Calculated properties

According to rev-vdW-DF2, RuCl₄ adsorbed on the (100) facet of RuAl with Al as the terminating layer has a shortest Ru-Al distance (adsorbate Ru, surface Al) of 2.82 Å, a shortest Cl-Al distance (adsorbate Cl, surface Al) of 2.28 Å and an internal Ru-Cl bond length of the adsorbate of 2.40 Å.